{"formula": "Cs2RbAsF6", "sg": "Fm-3m", "case": "In substituting for As, 1 in 4", "xc": "HISS", "calculated largest gap near E_F [eV]": 5.883, "calculated HOMO-LUMO gap [eV]": 5.883}